Computed values

CaV3O8 [C2/m] by r²SCAN+rVV10 → E$_{form}$ -2.77 eV per atom
Ga$_{3}$In$_{2}$As$_{3}$Sb$_{2}$ [Imm2, #44] by PBEsol → E$_{form}$ -0.16 eV per atom
CsAgS3 [C2/c] by PBEsol → E$_{form}$ -0.47 eV per atom
WNbHfC$_{3}$ [P3m1, #156] by vdW-DF2 (remark: doubtful: it includes the strain energy of another functional's geometry) → E$_{form}$ -0.43 eV per atom
Pb$_{6}$SSe$_{3}$Te$_{2}$ [C2/m, #12] by LDA (remark: doubtful: it includes the strain energy of another functional's geometry) → E$_{form}$ -0.44 eV per atom
CuAgLa$_{2}$ [Pmn2$_{1}$, #31] by BEEF-vdW (remark: doubtful: it includes the strain energy of another functional's geometry) → E$_{form}$ -0.21 eV per atom
cesium hexachlorocerate(IV) [P-3m1] by PBEsol → E$_{form}$ -2.11 eV per atom; vs measured: Cs2CeCl6 (phase not stated): formation enthalpy = -1974.1 kJ/mol (298 K)
Ga$_{2}$InLa$_{4}$ [R$\bar{3}$m, #166] by LDA (remark: doubtful: it includes the strain energy of another functional's geometry) → E$_{form}$ -0.40 eV per atom